First-principles data

An O atom (bonded to 1 In and 3 Zn; 3.51 Å from the defect) at interstitial H (charge -1; as a hydroxyl; nearest metals Zn at 2.3 Å, In at 2.5 Å, In at 2.6 Å, In at 2.8 Å and In at 2.8 Å) in amorphous indium-zinc oxide (1:1 In:Zn) was studied in LAK on r²SCAN geometries (remark: such values missed their lab check; a learned potential made the glass; metals trap two of the electrons, and in HSE06 such forms are almost never as stable as charge +1; includes a lasting rearrangement of the glass), where its nuclear quadrupole coupling constant C_Q of ¹⁷O equals 1.87 MHz.
polar Pca2₁ Hf0.5Zr0.5O2 containing Ca on 3.12% of cation sites together with compensating O-site vacancies on 1.56% of O sites ((001)-oriented film, ε = +2% (biaxial), one Zr16Hf15CaO63 special quasirandom structure, monodomain, x1 along the long cell axis, x3 along P referenced to fluorite) was studied in r²SCAN+rVV10 (remark: not checked against measurements), where its second-order elastic constant C11 equals 262 GPa, its second-order elastic constant C22 equals 361 GPa, its second-order elastic constant C33 equals 350 GPa, its second-order elastic constant C23 equals 109 GPa, its second-order elastic constant C13 equals 77 GPa and its second-order elastic constant C12 equals 81 GPa.
MoOCl4 adsorbed on a full inhibitor layer of pyridine (bound by pyridine → C5H4N* + ½ H2; 4.6 per nm²) on bare molybdenum(110) (lateral cell area 1.54 nm², under 10 Pa of gas) was studied in transition-state theory on optB88-vdW//r²SCAN+rVV10 (remark: not checked against measurements; each molecule is taken to wait as the bound ion; the adsorbed precursor is ionized, so this holds only at about one per cell; with estimated vibrations), where its log10 of the fractional coverage of physisorbed or chemisorbed intact molecules in equilibrium with the gas at 400 °C, not counting reactions equals 0.0.
Within harmonic transition-state theory on RPBE//rev-vdW-DF2, CHNH* → CH* + NH* on Al/Rh-terminated RhAl(110) is found to have a log10 of the rate constant of the forward reaction in s⁻¹ at 200 °C of -2.3, a log10 of the rate constant of the forward reaction in s⁻¹ at 300 °C of 0.4, a log10 of the rate constant of the forward reaction in s⁻¹ at 400 °C of 2.3 and a log10 kb (s⁻¹ per site, unit coverages) at 300 °C of 2.7.